DFT results

Formula & Functional & Shortest B–Ir bond length between adsorbate and surface [Å] & Shortest C–Ir bond length between adsorbate and surface [Å] & Shortest O–Ir bond length between adsorbate and surface [Å] & Intra-adsorbate B–H bond length [Å] & Intra-adsorbate B–O bond length [Å] & Maximum O-C bond length within the adsorbate [Å] \\
\hline
BHOC(CH$_{3}$)(CHC(CH$_{3}$)(O)) adsorbed on the Ir(211) surface & rev-vdW-DF2 & 2.07 & 2.12 & 2.08 & 1.21 & 1.37 & 1.41 \\